At the r²SCAN+D4 level, Ti3P2SI (P3m1) shows a mass per unit volume of 4.57 g/cm³, a ΔE vs. competing phases of 131 meV atom⁻¹ and a total DOS at the Fermi energy of 0.60 per eV per atom.
At the r2SCAN level, lithium aluminum niobium oxide (Li7AlNb2O10) (P-1) shows a mass per unit volume of 3.95 g/cm³, a ΔE vs. competing phases of 19 meV atom⁻¹ and an atomization energy per atom of 5.47 eV/atom.
At the r²SCAN+rVV10 level, BSe (R3m) shows a mass per unit volume of 4.58 g/cm³, a ΔE vs. competing phases of 30 meV atom⁻¹ and an atomization energy per atom of 4.71 eV/atom.
At the r2SCAN level, CaWO4 (calcium wolframate) (P2/c) shows a mass per unit volume of 6.25 g/cm³, a ΔE vs. competing phases of 29 meV atom⁻¹ and an atomization energy per atom of 6.40 eV/atom. As measured, CaWO4 (scheelite, I41/a) has a density of 6.116 g/cm³.
According to PBEsol, LaIr3B (P-6m2) has a mass per unit volume of 15.83 g/cm³, a ΔE vs. competing phases of 148 meV atom⁻¹ and a total DOS at the Fermi energy of 0.70 per eV per atom.
At the r²SCAN+rVV10 level, mercury beryllium telluride (HgBe2Te3) (Cmc21) shows a mass per unit volume of 6.46 g/cm³, a ΔE vs. competing phases of 14 meV atom⁻¹ and an atomization energy per atom of 3.02 eV/atom.
According to r2SCAN, gallium niobium oxide (GaNb7O12) (P1) has a mass per unit volume of 6.70 g/cm³, a ΔE vs. competing phases of 167 meV atom⁻¹, an atomization energy per atom of 6.49 eV/atom and a total DOS at the Fermi energy of 0.18 per eV per atom.
At the r²SCAN+rVV10 level, potassium cadmium arsenide (KCdAs) (P4/nmm) shows a mass per unit volume of 4.66 g/cm³, a ΔE vs. competing phases of -115 meV atom⁻¹ and an atomization energy per atom of 2.33 eV/atom.
At the r²SCAN+rVV10 level, YCs2Sb4O12F (R-3) shows a mass per unit volume of 5.23 g/cm³, a ΔE vs. competing phases of 54 meV atom⁻¹ and an atomization energy per atom of 4.70 eV/atom.
At the r²SCAN+D4 level, TiSbTe4 (Cm) shows a mass per unit volume of 6.34 g/cm³.
At the r²SCANh level, CsCa8Ga9Ta2Si6TeO42 (P1) shows a mass per unit volume of 4.62 g/cm³ and a ΔE vs. competing phases of 45 meV atom⁻¹.
According to r2SCAN, Cu15Sb4SiTe20 (I-4) has a mass per unit volume of 6.09 g/cm³, a ΔE vs. competing phases of 7 meV atom⁻¹, an atomization energy per atom of 3.07 eV/atom and a total DOS at the Fermi energy of 0.25 per eV per atom.
At the r2SCAN level, intermetallic PaPdIn5 (P4/mmm) shows a mass per unit volume of 9.20 g/cm³, a ΔE vs. competing phases of -5 meV atom⁻¹, an atomization energy per atom of 3.58 eV/atom and a total DOS at the Fermi energy of 0.42 per eV per atom.
According to r2SCAN, La12OCl34 (Pm) has a mass per unit volume of 3.75 g/cm³, a ΔE vs. competing phases of 31 meV atom⁻¹ and an atomization energy per atom of 4.81 eV/atom.
According to r2SCAN, Mo2TcGe3Si3 (Pnma) has a mass per unit volume of 7.43 g/cm³, a ΔE vs. competing phases of 33 meV atom⁻¹, an atomization energy per atom of 5.10 eV/atom and a total DOS at the Fermi energy of 0.19 per eV per atom.
At the r2SCAN level, lithium iron boride (LiFe4B4) (P42/n) shows a mass per unit volume of 5.06 g/cm³, a ΔE vs. competing phases of 134 meV atom⁻¹, an atomization energy per atom of 5.12 eV/atom and a total DOS at the Fermi energy of 0.44 per eV per atom.
At the r2SCAN level, intermetallic HfFe6Ga6 (Immm) shows a mass per unit volume of 8.60 g/cm³, a ΔE vs. competing phases of -34 meV atom⁻¹, an atomization energy per atom of 4.20 eV/atom and a total DOS at the Fermi energy of 0.37 per eV per atom.
According to r2SCAN, chalcopyrite CuBSe2 has a mass per unit volume of 5.71 g/cm³, a ΔE vs. competing phases of 42 meV atom⁻¹ and an atomization energy per atom of 3.97 eV/atom.
At the r²SCAN+rVV10 level, Zn4CuNdSr3Na2Si5 (P63mc) shows a mass per unit volume of 4.31 g/cm³, a ΔE vs. competing phases of 41 meV atom⁻¹ and a total DOS at the Fermi energy of 0.23 per eV per atom.
According to r2SCAN, Ca4Si3B18 (I-4m2) has a mass per unit volume of 2.49 g/cm³, a ΔE vs. competing phases of 46 meV atom⁻¹, an atomization energy per atom of 5.76 eV/atom and a total DOS at the Fermi energy of 0.11 per eV per atom.
At the r2SCAN level, chalcopyrite BeSiP2 shows a mass per unit volume of 2.46 g/cm³, a ΔE vs. competing phases of -153 meV atom⁻¹ and an atomization energy per atom of 4.26 eV/atom.
At the r2SCAN level, Mg3Li2Ge2Se8 (P21/m) shows a mass per unit volume of 4.21 g/cm³, a ΔE vs. competing phases of 47 meV atom⁻¹ and an atomization energy per atom of 3.40 eV/atom.
According to r²SCAN+rVV10, Ca3In2S4 (P-3m1) has a mass per unit volume of 3.68 g/cm³, a ΔE vs. competing phases of 52 meV atom⁻¹ and an atomization energy per atom of 4.46 eV/atom.
At the r2SCAN level, neodymium copper antimonide (Nd3Cu3Sb4) (I-43d) shows a mass per unit volume of 7.96 g/cm³ and a ΔE vs. competing phases of 0 meV atom⁻¹.
According to r²SCAN+rVV10, Cd5Hg5GdLiTe6Se6 (P1) has a mass per unit volume of 6.52 g/cm³, a ΔE vs. competing phases of 96 meV atom⁻¹ and an atomization energy per atom of 2.56 eV/atom.
According to r2SCAN, Zr2CBi2 (P63/mmc) has a mass per unit volume of 8.50 g/cm³, an atomization energy per atom of 5.36 eV/atom and a total DOS at the Fermi energy of 0.334 per eV per atom.
According to r2SCAN, PdSiTe (P213) has a mass per unit volume of 7.22 g/cm³, a ΔE vs. competing phases of 150 meV atom⁻¹, an atomization energy per atom of 3.93 eV/atom and a total DOS at the Fermi energy of 0.14 per eV per atom.
At the r²SCAN+rVV10 level, ZrSeS (F-43m) shows a mass per unit volume of 4.52 g/cm³, a ΔE vs. competing phases of 14 meV atom⁻¹ and an atomization energy per atom of 5.59 eV/atom.
According to r²SCAN+U, yttrium copper oxide (YCuO2) (P21/m) has a mass per unit volume of 4.88 g/cm³ and a ΔE vs. competing phases of 69 meV atom⁻¹.
According to r²SCAN+rVV10, mercury beryllium telluride (HgBe3Te4) (I-42m) has a mass per unit volume of 6.12 g/cm³, a ΔE vs. competing phases of 31 meV atom⁻¹ and an atomization energy per atom of 3.16 eV/atom.
At the r²SCAN+rVV10 level, Tm12SbTe20 (P2/m) shows a mass per unit volume of 7.08 g/cm³, a ΔE vs. competing phases of 38 meV atom⁻¹ and a total DOS at the Fermi energy of 0.22 per eV per atom.
According to r2SCAN, Ca15Ge17O48 (P1) has a mass per unit volume of 4.45 g/cm³ and an atomization energy per atom of 5.38 eV/atom.